First-principles data

MgHf4N5, (001) film, slab thickness ca. 9 Å, Miller indices {100} in the underlying cubic lattice, Zn substitution at the outermost Mg positions by hybrid DFT (HSE06) (remark: doubtful) => work function φ 1.6 eV
Cr2GaN (space group R3m, #160), (11-20) surface plane, 5.7 Å thick film by DFT-PBEsol => net magnetization 0.7 μB per atom
ScRhAu2 (space group I-4m2, #119) by r²SCAN+SOC (remark: doubtful: it includes the strain energy of another functional's geometry) => formation energy -0.7 eV atom⁻¹
Mn6Co5Ge (space group Cmmm, #65), (010) surface plane, 12.1 Å thick film by DFT (r2SCAN) => surface energy per unit area 2.5 J/m2
IrRhZn4Si2 (space group P-6m2, #187), (11-20) surface plane, 10.1 Å thick film by HISS => calculated band gap 0.0 eV
RuIrCu (space group P4/nmm, #129), (101) surface plane, 10.4 Å thick film by DFT (r2SCAN) => DOS within ~0.2 eV of EF 0.948 states/eV per atom
RuBi2O6 (space group C2/m, #12), Se(Bi) center (8-fold site), on 1 of 8 sublattice sites by DFT-PBEsol => DOS within ~0.4 eV of EF 0.408 states/eV per atom
VNiSi (space group Pnma, #62), (100) surface plane, 14.8 Å thick film by rev-vdW-DF2 => work function φ 5.0 eV
YZnPS (space group R-3m), sheet, 2 layers by r²SCAN+D3(BJ)-ATM => cleavage energy Ecl 0.2 J/m2
NbPd2 (space group I4/mmm), (100) surface, 6.7 Å film by mBEEF (remark: doubtful: it includes the strain energy of another functional's geometry) => surface energy per unit area 2.3 J/m2
Sc6IrSb2 (space group P31m, #157) by DFT (r2SCAN) => length of lattice vector a 7.677 Å, lattice constant c 3.942 Å
Hf3TaRh2 (space group P4/mmm), (110) surface, 9.2 Å film by r²SCAN+SOC => work function φ 4.2 eV
MgLaRu (space group P-62m, #189), (10-10) surface plane, 18.8 Å thick film by MGGAC => DOS within ~0.2 eV of EF 0.449 states/eV per atom
Fe5CoPt4 (space group Pmmm, #47), (110) surface plane, 4.3 Å thick film by DFT (r2SCAN) => calculated band gap 0.0 eV
NiAs-type MgTe (space group P63/mmc), (11-20) surface, 6.3 Å film by HSE12s => electron affinity χ 4.4 eV
Au2In2SnBi (space group R3m, #160), Sn(Bi)⁰ center, 24-atom supercell by DFT-PBEsol => DOS within ~0.4 eV of EF 0.393 states/eV per atom
ScTiSnN (space group P63mc, #186) by MACE-MPA-0 (machine-learned potential) => bulk modulus B0 108 GPa
InAlSe2 (space group R3m), (11-20) surface, 7.4 Å film by hybrid DFT (HSE06) => calculated band gap 1.3 eV
Ba2Sr7 (space group P-3m1) by MACE-MPA-0 (machine-learned potential) => volume per atom 56 Å3/atom
Cd3Zn5S4Se4 (space group P3m1, #156), Zn(i)⁰ center, 48-atom host supercell, chemical potentials taken from the elemental phases by N12 (remark: doubtful: it includes the strain energy of another functional's geometry) => ΔEf 1.9 eV
Hf2PtSe4Te2 (space group Cm), sheet, 2 layers by SCAN (remark: doubtful) => electron affinity χ 4.6 eV
CsZnInP2 (space group C2/m, #12) by DFT (r2SCAN) => hole effective mass mh* harmonically averaged over directions 0.704 m₀
ZrTiO4 (space group P-421m, #113), (100) surface plane, 11.8 Å thick film by rigid-ion Morse (force field) => surface energy per unit area 2.1 J/m2
Nb3B2 (space group P4/mbm, #127), Mo(Nb) center (6-fold site), on 1 of 18 sublattice sites by r²SCAN+SOC => DOS within ~0.4 eV of EF 0.281 states/eV per atom
AuZn4Ga (space group P4/mmm, #123), Ge(Ga) center, on 1 of 4 sublattice sites by DFT-PBEsol => DOS within ~0.4 eV of EF 0.238 states/eV per atom
Sc2Ir3Zn (space group P-3m1, #164), (10-10) surface plane, 11.5 Å thick film by r²SCAN+SOC => DOS within ~0.2 eV of EF 0.466 states/eV per atom
Rh3BSn (space group I4/mcm, #140), Ga(Sn) center, on 1 of 6 sublattice sites by DFT-PBEsol => substitution energy E_sub 0.1 eV
TaMo2Si2C5 (space group P3m1), neutral C vacancy (site 4 of 5), 40-atom cell by DFT-PBEsol => DOS within ~0.4 eV of EF 0.519 states/eV per atom
bridgmanite (MgSiO3), Br(O) center (4-fold site), on 1 of 24 sublattice sites by SevenNet-0+D3(BJ) (machine-learned potential) => substitution energy E_sub 8.6 eV
Co4Ni8Cu (space group C2/m, #12), (100) surface plane, 11.6 Å thick film by DFT (r2SCAN) => net magnetization 1.0 μB per atom
Hf5Se6Te4, sheet by hybrid DFT (HSE06) => electron affinity χ 4.7 eV
Ag5Zn2Ga4 (space group C2/m, #12) by DFT (r2SCAN) => calculated band gap 0.0 eV